Calculated properties

LaScPtPdZn₄ (Amm2, orthorhombic) was studied in vdW-DF-C09, where its electronic density of states near the Fermi level (within about 0.2 eV) equals 0.591 states/eV per atom.